Calculated properties

the aqueous conversion of [Bi(NH3)3(H2O)3]³⁺ (roughly octahedral, singlet) to [Bi(NH3)3(H2O)2]³⁺ (square pyramidal, singlet), balanced by liquid water by ωB97M-V/SMD//B3LYP-D4 with no outer waters (remark: not checked against measurements) -> change in standard Gibbs free energy at 25 °C 3.3 kJ/mol
aqueous conversion of [MnF2(H2O)4] (octahedral, sextet) to [MnF2(H2O)3] (trigonal bipyramidal, sextet), balancing H2O in the liquid state by ωB97M-V/SMD//B3LYP-D4 with 12 explicit outer waters and a learned potential's vibrations (remark: not checked against measurements; unsure by about 10 kJ/mol) -> change in standard Gibbs free energy at 25 °C 16.0 kJ/mol
aqueous conversion of [Fe(C4H3O6)(H2O)3] (octahedral, sextet, ligand bound by 1 alcohol O and 2 carboxyl O, protonated at alcohol O) to [Fe(C4H4O6)(OH)(H2O)4] (octahedral, sextet, ligand bound by 1 carboxyl O, protonated at alcohol O ×2), balanced by liquid water; ligand, in any protonation state: L-tartrate by r²SCAN-D4/SMD//B3LYP-D4 with no outer waters (remark: not checked against measurements) -> change in standard Gibbs free energy at 25 °C 26.1 kJ/mol
aqueous conversion of [Cu(CO3)(H2O)4] (distorted octahedral, doublet, ligand bound by 2 O) to [Cu(CO3)(H2O)3] (square pyramidal, doublet, ligand bound by 2 O), balanced by liquid water; ligand, in any protonation state: carbonate by LC-ωPBE-D3(BJ)/SMD//B3LYP-D4 with no outer waters (remark: not checked against measurements) -> change in standard Gibbs free energy at 25 °C -12.0 kJ/mol
the aqueous conversion of [RuF(OH)(H2O)4]²⁺ (octahedral, triplet) to [RuF(OH)(H2O)4]²⁺ (octahedral, singlet) by r²SCAN-D4/SMD//B3LYP-D4 with no outer waters (remark: not checked against measurements) -> change in standard Gibbs free energy at 25 °C 46.1 kJ/mol
aqueous conversion of [Zr(C3H2O4)(OH)3(H2O)]⁻ (distorted octahedral, singlet, ligand bound by 2 carboxyl O) to [Zr(C3H2O4)(OH)3(H2O)2]⁻ (octahedral, singlet, ligand bound by 1 carboxyl O), balanced by liquid water; ligand, in any protonation state: malonate by LC-ωPBE-D3(BJ)/SMD//B3LYP-D4 with no outer waters (remark: not checked against measurements) -> change in standard Gibbs free energy at 25 °C 24.9 kJ/mol
aqueous conversion of [RuO(OH)4] (distorted square pyramidal, singlet) to [RuO2(OH)2(H2O)] (trigonal bipyramidal, triplet), balancing H2O in the liquid state by PBE0-D3(BJ)/SMD//B3LYP-D4 with no outer waters (remark: not checked against measurements) -> change in standard Gibbs free energy at 25 °C 22.5 kJ/mol
aqueous conversion of [Sb(C4H4O6)(OH)(H2O)] (seesaw, singlet, ligand bound by 1 alcohol O and 1 carboxyl O, protonated at alcohol O and carboxyl O) to [Sb(C4H4O6)(OH)] (trigonal pyramidal, singlet, ligand bound by 1 alcohol O and 1 carboxyl O, protonated at alcohol O and carboxyl O), balanced by liquid water; ligand, in any protonation state: L-tartrate by LC-ωPBE-D3(BJ)/SMD//B3LYP-D4 with no outer waters (remark: not checked against measurements) -> change in standard Gibbs free energy at 25 °C -3.7 kJ/mol
aqueous conversion of [Fe(C4H5O4)(OH)(H2O)4]⁺ (octahedral, sextet, ligand bound by 1 carboxyl O, protonated at carboxyl O) to [Fe(C4H4O4)(H2O)4]⁺ (octahedral, sextet, ligand bound by 2 carboxyl O), balanced by liquid water; ligand, in any protonation state: succinate by ωB97M-V/SMD//B3LYP-D4 with no outer waters (remark: not checked against measurements) -> change in standard Gibbs free energy at 25 °C 10.6 kJ/mol
aqueous conversion of [Sb(C6H4O2)(OH)(H2O)] (seesaw, singlet, ligand bound by 2 phenolic O) to [Sb(C6H4O2)(OH)] (trigonal pyramidal, singlet, ligand bound by 2 phenolic O), balanced by liquid water; ligand, in any protonation state: catecholate by LC-ωPBE-D3(BJ)/SMD//B3LYP-D4 with no outer waters (remark: not checked against measurements) -> change in standard Gibbs free energy at 25 °C -6.7 kJ/mol
aqueous conversion of [Hg(C2H5NO2)(OH)]⁺ (distorted T-shaped, singlet, ligand bound by 1 amine N and 1 carboxyl O, protonated at carboxyl O) to [Hg(C2H5NO2)(OH)]⁺ (linear, singlet, ligand bound by 1 carboxyl O, protonated at amine N), ligand, in any protonation state: glycinate by LC-ωPBE-D3(BJ)/SMD//B3LYP-D4 with no outer waters (remark: not checked against measurements) -> change in standard Gibbs free energy at 25 °C 2.1 kJ/mol
aqueous conversion of [MoO(O2)2(H2O)2] (distorted pentagonal bipyramidal, singlet, ligand bound by 4 O) to [MoO(O2)2(H2O)] (pentagonal pyramidal, singlet, ligand bound by 4 O), balanced by liquid water; ligand, in any protonation state: peroxide by r²SCAN-D4/SMD//B3LYP-D4 with no outer waters (remark: not checked against measurements) -> change in standard Gibbs free energy at 25 °C 8.5 kJ/mol
aqueous conversion of [NiCl2(OH)(H2O)3]⁻ (octahedral, triplet) to [NiCl2(OH)(H2O)]⁻ (tetrahedral, triplet), balancing H2O in the liquid state by PBE0-D3(BJ)/SMD//B3LYP-D4 with no outer waters (remark: not checked against measurements) -> change in standard Gibbs free energy at 25 °C -6.9 kJ/mol
aqueous conversion of [Hf(SO4)2(H2O)4] (dodecahedral, singlet, ligand bound by 4 sulfuryl O) to [Hf(SO4)2(H2O)6] (square antiprismatic, singlet, ligand bound by 2 sulfuryl O), balanced by liquid water; ligand, in any protonation state: sulfate by ωB97M-V/SMD//B3LYP-D4 with 12 explicit outer waters and a learned potential's vibrations (remark: not checked against measurements; unsure by about 10 kJ/mol) -> change in standard Gibbs free energy at 25 °C 34.0 kJ/mol
aqueous conversion of [Co(H2PO4)(H2O)5]⁺ (octahedral, quartet, ligand bound by 1 phosphoryl O, protonated at phosphoryl O ×2) to [Co(H2PO4)(H2O)4]⁺ (trigonal bipyramidal, quartet, ligand bound by 1 phosphoryl O, protonated at phosphoryl O ×2), balanced by liquid water; ligand, in any protonation state: phosphate by ωB97M-V/SMD//B3LYP-D4 with no outer waters (remark: not checked against measurements) -> change in standard Gibbs free energy at 25 °C 21.4 kJ/mol